First-principles data

| formula | case | functional | remark | solute-induced increase in specific grain boundary resistance [fΩ m²] | specific resistance [fΩ m²] | 1 − T̄ (T̄ = mean electron transmission probability) [%] | Landauer conductance divided by cross-sectional area [×10¹⁵ S/m²] |
|---|---|---|---|---|---|---|---|
| Ti impurity at the fcc Cu Σ9 (114)[1-10] symmetric tilt GB | substituted for Cu, areal solute concentration 3.69 atoms/nm² | PBEsol + Landauer transport | the same calculation in r2SCAN missed its lab check on pure metals' clean boundaries; a lower structure may exist; may not be converged | 0.294 | 0.412 | 31.9 | 0.7732 |
| C at the Σ5 (210)[001] symmetric tilt grain boundary in bcc Mo | interstitial, 1.13 solute atoms per nm² | PBEsol + Landauer transport | the same calculation in r2SCAN missed its lab check on pure metals' clean boundaries; may not be converged | -0.014 | 0.894 | 52.8 | 0.5909 |
| Al at the (11-21)[1-100] symmetric tilt grain boundary in hcp Ru | substituted for Ru, areal solute concentration 4.77 atoms/nm² | PBEsol + Landauer transport | the same calculation in r2SCAN missed its lab check on pure metals' clean boundaries; the solute changed the boundary's structure; may not be converged | 0.266 | 0.663 | 50.9 | 0.7679 |
| symmetric Σ5 [001] tilt grain boundary on the (310) plane of CsCl-type NiAl containing Ni in place of Al | solute coverage 3.86 atoms/nm² | LAK + Landauer transport | the same calculation in r2SCAN missed its lab check on pure metals' clean boundaries; may not be converged | 0.006 | 0.601 | 37.5 | 0.6239 |